At the RPBE//r2SCAN+rVV10 level, the reaction O-H* + SiH2(NEt2)2 → O-SiH2(NEt2)* + HNEt2 (first ligand exchange) on hydroxylated monoclinic HfO2(-111), with 2.3 terminal OH and 2.3 bridging OH per nm² (1.31 nm² cell) (remark: r2SCAN+rVV10 missed its lab check on barriers; a barrierless path may exist; a higher saddle may lie on the way; a lower path may exist; the path ends above the lowest product, and the step's own rise may be far lower; the reference surface relaxed to a lower form) shows an overall reaction barrier, maximum energy rise from any state to a subsequent state, including product desorption of 1.25 eV.
According to RPBE on rescaled rev-vdW-DF2 geometries, O diffusion into the Ru(0001) surface (the most weakly bound atom of an adsorbed layer of 15.7 O atoms/nm² (9 per cell), with the others left on the surface, from its most stable site up to 2.15 Å deep to that 2.15 to 4.3 Å deep) (remark: not checked against measurements) has an overall electronic energy barrier (w/o ZPVE) of 1.54 eV.